Formula & Space group & Case & Theory & Remark & Result \\
\hline
ilmenite-type LiNbO$_3$ & - & $\mathrm{Sn_{Nb}}$ defect, 1 in 8 & LDA & - & net magnetic moment of the simulation cell (spin only) 1 μB; maximum local spin moment 0.215 μB \\
In4N2PSb & P1 & - & PBEsol & - & density of states N(E) averaged over approximately E$_F$ ± 0.4 eV 0.225 states/eV per atom \\
In$_3$Ga$_2$As$_2$Sb$_3$ & I$\bar{4}$m2, no. 119 & - & PBEsol & - & average volume per atom 30 A^3/atom \\
SrAuIn(100) slab & Pnma, no. 62 & 7.7 Å film & r2SCAN+SOC & - & density of states N(E) averaged over approximately E$_F$ ± 0.2 eV 0.649 states/eV per atom \\
CdHg$_3$ZnTe$_5$(100) slab & Imm2, no. 44 & 6.8 Å film & PBEsol & - & surface energy 0.2 J/m² \\
NaIBr$_2$(11$\bar{2}$0) slab & P6$_3$/mmc, no. 194 & 9.2 Å film & LDA & doubtful: it includes the strain energy of another functional's geometry & surface energy 0.2 J/m² \\
Ti2Pd2Au2InAl & P-4m2 & - & LDA & - & density of states N(E) averaged over approximately E$_F$ ± 0.4 eV 0.631 states/eV per atom \\
RuAgO4 & P-1 & - & PBEsol & - & E$_{form}$ -0.6 eV atom⁻¹ \\